Computed values

[PBEsol] W2N (I41/amd), randomly placed Cl atoms on N sites, 6.2 per 100 lattice sites, or 19% of the N sites (remark: the lattice partly rebuilt itself on relaxing; a cell changed shape, which a film might not allow; not fully relaxed): closest Cl···Cl contact = 2.55 Å, shortest Cl–N distance = 2.48 Å, shortest Cl–W distance = 2.27 Å, closest N···N contact = 2.60 Å, shortest N–W distance = 1.95 Å, closest W···W contact = 2.45 Å